First-principles data

| compound | space group | system | functional | remark | result |
|---|---|---|---|---|---|
| scheelite holmium arsenate | - | - | r²SCAN+rVV10 | - | electron effective mass 0.47 m_e |
| monoclinic Ca7AgZn8O16 (calcium silver zinc oxide) | Pm | (10-1)-oriented surface | r²SCAN | may be polar | surface energy 1.01 J/m2 |